First-principles data

transition-state theory on ωB97M-V//r2SCAN+rVV10 gives the reaction O-H* + Ru(chd)(CO)3 → O-Ru(CO)3(chd·H)* (Ru(chd)(CO)3 = tricarbonyl(1,3-cyclohexadiene)ruthenium) at a full inhibitor layer of trimethoxy(propyl)silane (bound by Si(nPr)(OMe)3 + H* → SiC5H13O2* + CH4O; 2.8 per nm²), less one molecule per cell, on amorphous SiO₂ with 4.1 OH per 100 Å² of surface (1.45 nm² cell, gas at 10 Pa) (remark: not checked against measurements; one patch of a glass that a learned potential made; the product can fall back, so it assumes a further step that takes 1 s; the slab has a lower form; with estimated vibrations) a base-10 logarithm of the per-site net rate in s⁻¹ at 150 °C, assuming no competing reactions of -21.2, a base-10 logarithm of the per-site net rate in s⁻¹ at 250 °C, assuming no competing reactions of -20.1 and a base-10 logarithm of the per-site net rate in s⁻¹ at 350 °C, assuming no competing reactions of -19.3.